First-principles data

At the DFT-LDA level, Al3NPSb (Cm) (+1.5% uniaxial strain along [100]) shows a density of states N(E) averaged over approximately E_F ± 0.2 eV of 0.177 states/eV per atom, an E(ε) − E(0) of 1.896 meV atom⁻¹ and a stress along the uniaxial loading direction (positive for tension) of 2.189 GPa.
According to DFT (PBEsol), NiB (Cmcm) has a density of states N(E) averaged over approximately E_F ± 0.2 eV of 0.282 states/eV per atom and an avg. Fermi velocity v_F of 4.842 10⁵ m/s.
According to revPBE+D3(BJ), ordered Sn₀.₅Ge₀.₂₅Si₀.₂₅ (Pmm2, no. 25) (biaxial ε_∥ = +0.75%, (100) plane) has a density of states N(E) averaged over approximately E_F ± 0.2 eV of 0.054 states/eV per atom.
At the r2SCAN meta-GGA level, VGeSi (Fdd2, no. 43) shows a density of states N(E) averaged over approximately E_F ± 0.2 eV of 0.541 states/eV per atom.
At the optB88-vdW level, GaB2PAs2 (P3m1) shows a density of states N(E) averaged over approximately E_F ± 0.2 eV of 0.084 states/eV per atom.
According to DFT (PBEsol), CoVO₄ (Cmmm, no. 65) (biaxial ε_∥ = +0.5%, (010) plane) has a density of states N(E) averaged over approximately E_F ± 0.2 eV of 0.508 states/eV per atom, an E(ε) − E(0) of 0.819 meV atom⁻¹ and a direction-averaged in-plane stress σ_ip (positive for tension) of 3.302 GPa.
According to DFT (PBEsol), Pb₂BiTaO₆ (P4/mmm, no. 123) has a density of states N(E) averaged over approximately E_F ± 0.2 eV of 0.195 states/eV per atom.
At the DFT (PBEsol) level, TiAl2 (Cmmm) (+2.25% uniaxial strain along [001], other dimensions held) shows a density of states N(E) averaged over approximately E_F ± 0.2 eV of 0.439 states/eV per atom, an E(ε) − E(0) of 4.600 meV atom⁻¹ and a stress along the uniaxial loading direction (positive for tension) of 4.224 GPa.